We ran r2SCAN meta-GGA on AgPt2Se4 [P2/m] and found that its computed band gap is 0.2 eV. When monoclinic AgMg6GaS8 [Cm, No. 8] is calculated with HSE06 hybrid DFT, the computed band gap is 2.6 eV. We ran DD-r²SCANH with spin-orbit coupling on HgGa2Se2 [R-3m] and found that its computed band gap is 2.0 eV. When cubic Rb2VPN4 [F-43m, No. 216] is calculated with r2SCAN meta-GGA, the computed band gap is 1.5 eV.